transition-state theory on optB88-vdW//r²SCAN+rVV10 predicts that the reaction SiMe3(NMe2) → C5H14NSi* + H* (by C-H scission; SiMe3(NMe2) = (dimethylamino)trimethylsilane) on pristine Ir(111) (1.02 nm² cell, gas at 10 Pa) (remark: r2SCAN+rVV10 missed its lab check on sticking probabilities; assumes that the H is carried off) has a log10 of the net rate per site in s⁻¹, ignoring competing reactions (150 °C) of 4.1, a log10 of the net rate per site in s⁻¹, ignoring competing reactions (250 °C) of 2.9, a log10 of the net rate per site in s⁻¹, ignoring competing reactions (350 °C) of 2.0 and a log10 of the net rate per site in s⁻¹, ignoring competing reactions (450 °C) of 1.4. r²SCAN+rVV10 predicts that Ti4 cluster on Co(0001) (unreacted with the surface) (remark: this method missed its lab check; its magnetic state differs between methods) has an energy of the heaped or upright form less the flat-lying form of 2.19 eV. PBEsol predicts that a cadmium substitutional on zinc in OZn (neutral) has an on-site force constant of Cd (softest direction) of 10.4 eV/Å², an on-site force constant of Cd (intermediate direction) of 11.1 eV/Å² and an on-site force constant of Cd (stiffest direction) of 11.1 eV/Å². binary-encounter-Bethe (BEB) theory on Hartree-Fock orbitals with an ωB97M-V threshold predicts that gaseous PMe2(NEt2) (name: (diethylamino)dimethylphosphine) (remark: not checked against measurements) has a total electron-impact ionization cross section at 50 eV of 21.1 Å², a total electron-impact ionization cross section at 70 eV of 22.3 Å², a total electron-impact ionization cross section at 100 eV of 21.6 Å², a total electron-impact ionization cross section at 200 eV of 16.9 Å², a total electron-impact ionization cross section at 500 eV of 9.84 Å² and a total electron-impact ionization cross section at 1000 eV of 5.94 Å².